Simulation summary

Crystal; Symmetry; Method; Remark; ΔE_mix vs. P6/mmm Ni3InSn2 and P6/mmm Pd3InSn2 [meV atom⁻¹]
Ni3Pd3In2Sn4; Imm2; optB88-vdW; doubtful: it includes the strain energy of another functional's geometry; 22.91